DFT results

Ba$_{2}$Ge$_{4}$MoSi$_{3}$O$_{18}$ (Pm) by r²SCAN -> formation energy -2.4 eV atom⁻¹
Cr2VBO6 (P21/c), (011) surface by r²SCAN -> γ$_{surf}$ 1.7 J/m^2
Na$_{2}$PtCuAl$_{4}$Ge$_{2}$ (P4/nmm), (001) surface by r²SCAN -> γ$_{surf}$ 0.2 J/m^2
AgMgInSe$_{3}$ (Cm) by DD-RSH-CAM with spin-orbit coupling -> computed band gap 1.8 eV
Pt$_{3}$AgSn$_{4}$ (P6$_{3}$/mmc), (30$\bar{3}$1) surface by r²SCAN -> γ$_{surf}$ 1.1 J/m^2
Li$_{2}$Ni$_{2}$Ga$_{2}$Ge (R3m) by r²SCAN -> bulk modulus B 84 GPa
Bi5InO6(NO3)4F2 (P2) by optB86b-vdW -> cell volume per atom 13 A^3/atom
CaIn2As2 (P63/mmc), (10-10) surface by r2SCAN+rVV10 -> work function φ 3.6 eV
spinel AlV$_{2}$O$_{4}$ (Fd$\bar{3}$m) by r²SCAN -> largest local moment 1.76 μ_B, energy advantage of parallel spin alignment over the best alternative arrangement -222 meV per magnetic atom
BiZnO$_{2}$Cl (P2$_{1}$/m), (110) surface by r2SCAN+rVV10 -> γ$_{surf}$ 0.5 J/m^2
Mg$_{7}$Zn$_{3}$Ni$_{5}$O$_{15}$ (Imm2) by HSE -> largest local moment 1.68 μ_B, μ$_{0M}$ 0.00 T
InSbS$_{4}$ (P2/m) by HSE -> computed direct band gap 1.48 eV
CsCl-type rubidium bromide (Pm$\bar{3}$m) by GGA-PBEsol -> formation energy -1.7 eV atom⁻¹; vs experiment: RbBr (Fm-3m): formation enthalpy -389.2 kJ/mol (298 K)
Sc3TaC4 (Pm-3m), (111) surface by r²SCAN -> γ$_{surf}$ 1.1 J/m^2
Ba$_{2}$La$_{3}$Al$_{2}$O$_{9}$ (I4/mmm), (001) surface by r²SCAN -> work function φ 2.3 eV
monoclinic indium tantalate by r²SCAN -> ε$_{∞}$ (r2SCAN) 4.50
RbCuSe (Pnma) by r2SCAN+rVV10 -> density 4.68 g/cc, formation energy with respect to competing phases 7 meV per atom, cohesive energy E$_{c}$ 3.34 eV atom⁻¹
Sr2GeO4 (Pnma) by r²SCAN -> net magnetic moment μ 0.0 Bohr magnetons per atom
BaThS$_{3}$ (Pnma) by r²SCAN -> formation energy -2.4 eV atom⁻¹
Ca$_{4}$MgSn$_{3}$ (I4/mcm), (101) surface by r²SCAN -> γ$_{surf}$ 0.8 J/m^2
Co$_{3}$Ga$_{2}$Ge$_{2}$ (R$\bar{3}$m) by r²SCAN -> density 8.55 g/cc, cohesive energy E$_{c}$ 4.02 eV atom⁻¹, DOS at E$_{F}$ 0.231 per eV per atom
BaPbS$_{2}$ (P2$_{1}$/c) by HSE -> computed direct band gap 2.23 eV
ordered MgTe$_{0.5}$S$_{0.5}$ (Pna2$_{1}$), (320) surface by r2SCAN+rVV10 -> γ$_{surf}$ 0.6 J/m^2
Cu$_{3}$WAsSe$_{3}$ (Pma2) by HSE -> computed direct band gap 1.47 eV, bandgap calculated with spin–orbit coupling (SOC) 1.35 eV